First-principles data

[DFT-r2SCAN] LaY4Pd5 intermetallic (space group P4/mmm): modulus of rigidity (G) = 28.4 GPa, elastic modulus (E) = 77.3 GPa, Poisson's coefficient ν = 0.36, ρ_calc = 7.75 g/cm³, bulk modulus = 92.0 GPa, universal anisotropy = 0.24